DFT results

manganese gold oxide MnAuO3 (P2_1/m, monoclinic) by DFT-PBEsol (remark: not the ground state) => formation energy from the elements -0.88 eV per atom
intermetallic WPd7 (I4/mmm, tetragonal) by PET-OMat-S (machine-learned potential) => formation energy from the elements -0.09 eV per atom
barium tin oxide BaSn2O3 (Cmcm, orthorhombic) by MACE-MPA-0 (machine-learned potential) => formation energy from the elements -1.94 eV per atom
Cu3SbTe4 (I-42m, tetragonal) by r²SCAN+rVV10 => formation energy from the elements -0.06 eV per atom
uranium(IV) oxysulfide (P4/nmm, tetragonal) by DFT-PBEsol => formation energy from the elements -2.39 eV per atom
palladium indium germanide Pd7InGe2 (I4/mmm, tetragonal) by DFT-HSE06 (remark: doubtful: it includes the strain energy of another functional's geometry) => formation energy from the elements -0.67 eV per atom
PdGa4Al (I4/mcm) by DFT-PBEsol => formation energy from the elements -0.32 eV per atom
TaNb2Ag6 (R-3m) by PET-OMat-S (machine-learned potential) => formation energy from the elements 0.29 eV per atom
molybdic oxide (Cc, monoclinic) by DFT-PBEsol => formation energy from the elements -2.01 eV per atom [experiment: MoO3 (phase not stated): formation enthalpy = -745.6 kJ/mol (298 K, nonstoichiometric compound)]
HfTiZr2Co2Si4 (C222, orthorhombic) by DFT-PBEsol (remark: doubtful: it relaxed to a cell whose proportions differ from the given one's by over 8%) => formation energy from the elements -0.59 eV per atom
In2Al2Se3Te (Pm, monoclinic) by MACE-MPA-0+D3(BJ) (machine-learned potential) => formation energy from the elements -0.50 eV per atom
In4TeS3 (Pm) by MACE-MPA-0+D3(BJ) (machine-learned potential) (remark: doubtful: it relaxed to a cell whose proportions differ from the given one's by over 8%) => formation energy from the elements -0.49 eV per atom
rubidium actinium osmium oxide Rb2AcOsO6 (Fm-3m, cubic) by DFT-r2SCAN => formation energy from the elements -2.04 eV per atom
intermetallic Cr2MoCo5 (Cmmm, orthorhombic) by RPA@PBEsol (remark: doubtful: it includes the strain energy of another functional's geometry) => formation energy from the elements 0.15 eV per atom
CdHg6SeTeS5 (Cm, monoclinic) by DFT-PBEsol => formation energy from the elements -0.24 eV per atom
Pd2AsSe (P2_1/c, monoclinic) by MACE-MPA-0 (machine-learned potential) => formation energy from the elements -0.33 eV per atom